Calculated properties

Compound & Space group & Case & Method & Remark & Result \\
\hline
ordered Zr$_{0.25}$Ti$_{0.75}$O$_{2}$ & C222 & uniaxial strain ε = -1.5% along [001] & GFN1-xTB (tight binding) & - & energy relative to the unstrained cell 1.211 meV/atom; uniaxial stress, positive in tension -2.394 GPa \\
CdMnTe$_{2}$ & Cm & +3% uniaxial deformation along [100], cell otherwise fixed & PBE & - & magnetic moment 0.0 μB per atom \\
MnI$_{2}$ & P-3m1 & at 8 GPa & rev-vdW-DF2 & not the ground state & lowest optical phonon at the zone centre (negative if imaginary) 88.12 cm⁻¹ \\
KLaHf2O6 & P4/mmm & - & r2SCAN & - & formation energy -3.6 eV per atom \\
GeTaCSn & P3m1 & at 6 GPa & PBEsol & - & density of states within about 0.2 eV of the Fermi level 0.636 states/eV per atom \\
rock-salt TiN & Fm-3m & -1.5% biaxial strain in the (110) plane & r2SCAN & - & density of states within about 0.2 eV of the Fermi level 0.393 states/eV per atom; mean Fermi velocity 7.531 10⁵ m/s \\
ordered In$_{0.5}$Ga$_{0.5}$S$_{0.25}$Se$_{0.75}$ & P3m1 & - & PBE+D3(BJ) & - & lattice constant a 3.852 Å; lattice constant c 16.17 Å; density 5.100 g/cm³; mean distance to the nearest neighbour 2.542 Å; shortest distance from In to its first shell of neighbours 2.619 Å; longest distance from In to its first shell of neighbours 2.625 Å \\
ordered Ge$_{0.625}$Si$_{0.375}$ & R3m & biaxially strained by +1.5% in the (0001) plane & LDA & - & lattice constant a 3.976 Å; lattice constant c 76.23 Å; density 4.272 g/cm³; mean distance to the nearest neighbour 2.397 Å; shortest distance from Si to its first shell of neighbours 2.350 Å; longest distance from Si to its first shell of neighbours 2.417 Å \\